Calculated properties

crystal & space group & system & functional & result \\
\hline
intermetallic AlTlBi$_{2}$ & I$\bar{4}$2d, No. 122 & - & MS-B86bl & volume 37 Å³/atom \\
Ga3AlSb4 & Amm2 & -1.2% uniaxial strain along [001] & PET-OMAD-S (machine-learned potential) & lowest optical phonon at the zone centre (negative if imaginary) 41.32 cm⁻¹ \\
ZnCdO$_{4}$ (zinc cadmium oxide) & P2$_{1}$/c, No. 14 & - & r2SCAN+rVV10 & hole mass (harmonic mean over directions) 1.136 m_e; energy of mixing from ZnO2 and CdO2 in the Pa-3 structure 24.11 meV/atom \\
AuAg2Zn & C2/m & - & r2SCAN+SOC & density of states within about 0.4 eV of the Fermi level 0.278 states/eV per atom \\
Hg$_{4}$SSe$_{2}$Te & R3m, No. 160 & with the lattice vectors of Cd$_{4}$SSe$_{2}$Te & PET-OMat-S (machine-learned potential) & lowest optical phonon at the zone centre (negative if imaginary) 13.74 cm⁻¹ \\
LaRu2Si2N & I4/mmm & - & HISS+SOC & density of states within about 0.4 eV of the Fermi level 0.156 states/eV per atom \\
vanadium monosulfide & Pnma, No. 62 & +2.25% [001]/[100] shear strain & HSE06 & density of states within about 0.2 eV of the Fermi level 0.393 states/eV per atom; energy relative to the unstrained cell 2.189 meV/atom; shear stress 2.299 GPa \\
Ag$_{2}$In$_{2}$SSe$_{3}$ & C2, No. 5 & - & LDA & formation energy -0.4 eV/atom \\